First-principles data

1. La2Rh4ZnGa3 (P-4m2): r2SCAN (remark: metallic, and in good metals electrons carry most of the heat) ratio of bulk modulus to shear modulus 4.07, compressional wave velocity 4.39 km/s, transverse sound velocity 1.89 km/s, average elastic wave velocity vm 2.14 km/s, Debye temperature (ΘD) 239 K, minimum phonon thermal conductivity 0.64 W/(m K)
2. Hf2ZnSi2 (C2/m): r2SCAN ΔHf -0.62 eV atom⁻¹
3. C14H14O7Zn (P21): r²SCAN+rVV10 shear modulus G 8.7 GPa, tensile modulus 22.9 GPa, Poisson's ratio ν 0.31, D_calc 1.81 g/cm³, B 16.9 GPa, universal anisotropy index A^U 3.5
4. Fe3ZnC (R-3m): r2SCAN (remark: metallic, and in good metals electrons carry most of the heat) ratio of bulk modulus to shear modulus 1.74, compressional wave velocity 6.30 km/s, transverse sound velocity 3.60 km/s, average elastic wave velocity vm 4.00 km/s, Debye temperature (ΘD) 530 K, minimum phonon thermal conductivity 1.5 W/(m K)
5. Cu3Mn(PO4)4 (Pm): r²SCAN+U mean atoms-in-molecules (AIM) basin volume for Cu 8.3 Å^3, mean atoms-in-molecules (AIM) basin volume for Mn 7.1 Å^3, mean atoms-in-molecules (AIM) basin volume for P 2.8 Å^3, mean atoms-in-molecules (AIM) basin volume for O 13.4 Å^3
6. RbClF4 (C2/c): r2SCAN Eg (r2SCAN, no SOC) 4.11 eV
7. Y2NiIrZn (Imm2): r2SCAN reflectivity for light of wavelength 450 nm 49 %, reflectivity for light of wavelength 550 nm 49 %, reflectivity for light of wavelength 633 nm 49 %, reflectivity for light of wavelength 650 nm 51 %
8. Ti3Ta3B4 (Amm2): r2SCAN average Ti Bader charge 1.15 e, average Ta Bader charge 0.84 e, average B Bader charge -1.49 e